Calculated properties

CrMnO4 (space group Cmcm, No. 63)
functional: r2SCAN0
remark: not the ground state
maximum site-projected spin moment: 4.412 μB

Nb2Ir3Ru3 (space group P-3m1), 2 + 2 superlattice
functional: MVS
calculated energy gap: 0.00 eV

BaSr2CaIr4 (space group Pm), 2 + 2 superlattice
functional: PET-OMAD-S (machine-learned potential)
formation energy: -0.16 eV/atom

Sc2Ru3Co (space group R-3m, No. 166)
functional: HSE06
remark: doubtful: the cells may be in different spin or electronic states, so their differences needn't come from the stated change
magnetic moment per atom: 0.08 Bohr magnetons per atom

CdSiAsP (space group P-4, No. 81), SL with (m, n) = (2, 2)
functional: HSE06
hole effective mass (harmonic mean over directions): 0.254 m_0

ordered Mo0.5W0.5Cr2 (space group F-43m, No. 216), SL with (m, n) = (1, 1)
functional: optPBE-vdW
volume: 13.2 Å3/atom

Ti4Ir (space group I4/m, No. 87)
functional: PBEsol
DOS near EF (about ±0.4 eV): 1.253 states/eV per atom

TiIrRh (space group P2/c), 2 + 2 superlattice
functional: r2SCAN
formation energy: -0.77 eV/atom

NbCo2Ga (space group Fm-3m, No. 225)
functional: LDA
magnetic moment per atom: 0.41 Bohr magnetons per atom
experiment: saturation moment per atom 0.347 μB (at 4.2 or 5 K)

RuSi2 (space group P4/mmm, No. 123)
functional: PBEsol
reflectance R at λ = 589 nm: 38.73 %
589 nm refractive index: 3.803
extinction coefficient k at 589 nm: 1.325
193 nm refractive index: 2.375
extinction coefficient k at 193 nm: 2.938

Ir3Sn (space group Pm-3m, No. 221)
functional: r2SCAN
formation energy: 0.04 eV/atom

ordered YTa0.5Nb0.5O4 (space group I-4, No. 82), SL with (m, n) = (1, 1)
functional: r2SCAN
remark: doubtful: two programs disagree under PBEsol
extinction coefficient k at 193 nm: 0.862